D019 Mg3Sn, (0001)-oriented surface, 7.7 Å film by r2SCAN+SOC (remark: doubtful: it includes the strain energy of another functional's geometry) -> surface energy γ 0.53 J/m2
CoAl2 in P-3m1 by SevenNet-l3i5 (machine-learned potential) -> B0 145 GPa
InGa2PAs2 in I-4m2 by DFT-PBEsol -> B0 68 GPa
MoFePt2 in P4/mmm, (110) surface, 7.7 Å film by DFT-PBEsol -> work function Φ 4.97 eV
Ca2NI in R-3m, (11-20)-oriented surface, 7.5 Å film by DFT-PBE (remark: doubtful: it includes the strain energy of another functional's geometry) -> surface energy γ 0.49 J/m2
ordered Cd0.25Zn0.75O in Pm by SevenNet-0 (machine-learned potential) -> average volume per atom 13.5 Å3/atom
lead(II) selenide (PbSe) in Cmcm, free-standing 2D crystal, 4 layers by DFT-PBEsol -> calculated band-gap energy 0.82 eV [measured: bulk PbSe (halite, Fm-3m): band gap 0.26 eV (298 K)]
CoNi2Al3 in P-3m1, (10-10)-oriented surface, 7.0 Å film by DFT-r2SCAN -> DOS near EF (about ±0.2 eV) 0.560 states/eV per atom
gold (Au), (111)-oriented surface, 11.8 Å film by DFT-r2SCAN -> average distance from each atom to its closest neighbor 2.904 Å, slab thickness d between the centres of the outermost atoms 9.498 Å, separation of the closest pair of atoms 2.894 Å
HfSnS4 in C2/m, sheet, 2 layers by rev-vdW-DF2 -> ionization energy 6.70 eV
titanium monoaluminide (TiAl) in Pmmm, Zn_Ti (next to 5 Al and 7 Ti), 16.7% Zn by DFT-PBE -> lattice parameter a 3.040 Å, lattice parameter b 3.832 Å, c-axis lattice parameter 8.544 Å, average bond length at the dopant site (12 nearest neighbors) 2.870 Å, volume change per atom -1.175 %
ordered MoSe0.5Te1.5 in P3m1, Sb_Te (site 3 of 3), 1 in 12 by r2SCAN+rVV10 (remark: doubtful: it includes the strain energy of another functional's geometry) -> substitution energy E_sub 1.21 eV
YScInN3 in I4mm, (110)-oriented surface, 9.4 Å film by r2SCAN+rVV10 -> surface energy γ 1.21 J/m2
As4S3Se3 in Cm, sheet, 2 layers by PBE+D3(BJ) -> calculated band-gap energy 0.80 eV [measured: bulk As4S3Se3 (amorphous): optical gap 2.0 eV]
strontium titanium oxide (SrTiO3) in Cm, vanadium dopant on a Ti site, under +0.75% of biaxial strain in the (11-20) plane, 16.7% V by DFT-PBE -> total spin moment per cell 1 Bohr magnetons, maximum spin magnetic moment on a single atom 0.802 Bohr magnetons
CoPd in Fd-3m, (001)-oriented surface, 5.6 Å film by DFT-PBE -> magnetic moment per atom 1.16 μB/atom
ordered AlTe0.5Se0.5, Bi_Se in a sheet, 1 in 12 by DFT-PBE -> total spin moment per cell 1 Bohr magnetons, maximum spin magnetic moment on a single atom 0.146 Bohr magnetons
Al5InAs5P in Cm by DFT-PBEsol -> direction-averaged hole mass mh (harmonic mean) 0.227 m_0, E_mix (ref. Al5InP6 and Al5InAs6, both Cm) 0.369 meV per atom
ordered Mg0.5Zn0.5O in Amm2, neutral V_O (site 6 of 6), 24-atom cell by DFT-PBE -> calculated widest band gap in the vicinity of the Fermi level 1.378 eV, calculated energy gap between occupied and unoccupied states 1.378 eV [measured: Mg0.5Zn0.5O (alloy): band gap 4.5 eV (film, metastable solid solution)]
CdZn5S4Se2 in Cm by Stillinger-Weber (force field) -> average volume per atom 21.7 Å3/atom
Ta2W2C3N in Fmm2 by DFT-PBE -> enthalpy of formation -0.43 eV atom⁻¹
Cd5S2SeTe2 in R3m, (11-20)-oriented surface, 8.7 Å film by DFT-PBE -> ionization energy 5.33 eV
RuCoAl2 in P4/mmm, (110) surface, 4.1 Å film by SevenNet-0 (machine-learned potential) -> surface energy γ 2.20 J/m2
MgCdTe2 in P-4m2, neutral Te interstitial, 32-atom cell, from the pure elements by DFT-PBEsol -> E_f 1.35 eV
WMoSi4 in I41/amd by DFT-PBE -> DOS near EF (about ±0.4 eV) 0.123 states/eV per atom
ordered CdSe0.25Te0.75 in Cm, (010)-oriented surface, 4.6 Å film by DFT-PBE -> surface energy γ 0.15 J/m2
tetragonal diplatinum silicide, neutral Pt_Si, 24-atom cell by DFT-PBE -> DOS near EF (about ±0.4 eV) 0.388 states/eV per atom
magnesium telluride (MgTe) in P63mc, (10-10)-oriented surface, 11.8 Å film by PBE+D3 -> ionization energy 5.75 eV
Cd3Hg3SSe5 in P3m1, neutral S-on-Se antisite (site 1 of 5), 36-atom cell by DFT-r2SCAN -> average outward relaxation of the first-neighbor shell around the defect -0.088 Å, maximum host-atom displacement 0.110 Å
Hf4AgZnGa6 in C2/m by PET-OMAD-S (machine-learned potential) -> B0 120 GPa
InGaSeTe in P3m1, sheet, 3 layers by HSE06@PBE (remark: doubtful) -> CBM depth below vacuum 4.23 eV
SrAgSeF in P4/nmm by DFT-PBEsol -> calculated smallest direct gap 0.915 eV